Computed values

Q: What does DFT (r2SCAN) give for GeSSe [P1, no. 1] (remark: doubtful: it includes the strain energy of another functional's geometry)?
A: The energy relative to the ordered I212121 structure is 0.860 meV/atom.